First-principles data

monoclinic Al3Ga2InP6 (C2)
functional: WC
remark: doubtful: it includes the strain energy of another functional's geometry
ΔH_f: -0.46 eV per atom

cubic NiIrTiSc (F-43m)
functional: rev-vdW-DF2
remark: doubtful: it includes the strain energy of another functional's geometry
ΔH_f: -0.71 eV per atom